low-density amorphous InGaZnO4 (5.24 g/cm³), O atom (bonded to 2 In and 2 Zn; 3.77 Å from the defect) at an O vacancy holding two H (charge +2; as one H on metal and a hydroxyl; the missing O was bonded to 2 In and 2 Zn; nearest metals Zn at 1.9 Å, Zn at 2.0 Å, In at 2.3 Å, In at 2.7 Å and Ga at 3.5 Å)
functional: r²SCAN
remark: not checked against measurements; a learned potential made the glass; without the cell's charged background, about 0.2 eV higher per unit of positive charge; with the core hole its sign may differ
initial-state O 1s core-level shift (CLS) from the mean O binding energy in the defect-free film: 0.43 eV
defect-induced initial-state shift in the O 1s binding energy of the same atom: -0.05 eV